## Cs7LiPb8 (space group C2/c)
r2SCAN+rVV10 results
formation energy: -0.36 eV/atom

## Zn2AlPTe2 (space group Cmc21)
r²SCAN results
formation energy: -0.57 eV/atom

## Sr2(O2)F2 (space group C2/m)
r²SCAN results
formation energy: -3.15 eV/atom

## Hf2TeO6 (space group P21/c)
r2SCAN+D4 results
formation energy: -2.91 eV/atom

## CoFe3Rh8O16 (space group P-4m2)
r2SCAN+U results
formation energy: -1.14 eV/atom

## KBa3Bi4O12 (space group P-42m)
r2SCAN+rVV10 results
formation energy: -1.90 eV/atom

## Zr3Zn2AlN (space group Fd-3m)
r²SCAN results
formation energy: -0.90 eV/atom

## TiNb3Te3I5 (space group R3m)
r2SCAN+rVV10 results
formation energy: -0.68 eV/atom